DFT results

B2 La3 N5 [P2_1/c] was studied in DD-r2SCANH with spin-orbit coupling, where its theoretical band gap Eg equals 2.29 eV.

Within HSE06, on the structure from r2SCAN, of the electrons alone, at long wavelengths, LiInCr4S8 [F-43m] is found to have a double refraction of 0.000 and a refractive index of 2.662.

Within r²SCAN, a B4 Mo1 Y1(110) slab [Pbam] is found to have a γ_surf of 2.74 J/m^2.

Within derived from AMSET without the carriers' screening of phonons (r2SCAN's bands fitted to HSE06's, with spin-orbit coupling), and from the phonons' Boltzmann equation (r2SCAN+rVV10), B2 C6 Ca1 [Fmm2] is found to have a peak n-type ZT at 300 K with the calculated lattice thermal conductivity of 0.0069.